Calculated properties

Task: estimate the rSCAN result for PtAl5 (space group P-3m1).
Answer: density of states within about 0.2 eV of the Fermi level 0.348 states/eV per atom

Q: What does SOGGA11 give for Cu$_{4}$ReSeTe$_{3}$ (space group Cm, No. 8) (with the lattice vectors of Cu$_{4}$MnTe$_{3}$Se)?
A: The density of states within about 0.2 eV of the Fermi level is 0.943 states/eV per atom and the largest spin moment on one atom is 0.000 μB.